formula, symmetry, case, functional, remark, result
W5Nb, "C2/m, No. 12", -, r2SCAN, -, mean distance from W to its 8 nearest neighbours 2.757 Å
W5Mo5Nb2, "P2/m, No. 10", "(1,1) superlattice", r2SCAN, -, mean distance from W to its 8 nearest neighbours 2.751 Å; mean distance from Mo to its 8 nearest neighbours 2.750 Å
Al4Ru6WTi, "Pmmm, No. 47", "(1,1) superlattice", r2SCAN, -, mean distance from W to its 8 nearest neighbours 2.606 Å
MoWBC2, Imm2, 1 + 1 superlattice, r2SCAN, "doubtful: the cells may differ in a second way, such as a distortion that only some of them made, so their differences needn't come from the stated change", mean distance from W to its 8 nearest neighbours 2.302 Å; mean distance from Mo to its 8 nearest neighbours 2.318 Å